Computed values

Formula & Symmetry & Theory & Effective electron mass in the a direction [m_e] & Effective electron mass in the b direction [m_e] & m_e* along c [m_e] \\
\hline
RbK2AlP2 & Ibam & r2SCAN+rVV10 & 0.22 & 0.30 & 0.31 \\